DFT results

Task: estimate the MS-B86bl result for the barium molybdenum fluoride BaMoF6 (No. 148) (under +3.38% shear between [11-20] and [0001]).
Answer: theoretical E_gap 0.0 eV

Task: estimate the HSE06 hybrid DFT result for PdTe2O6F2 (No. 147).
Answer: theoretical E_gap 0.0 eV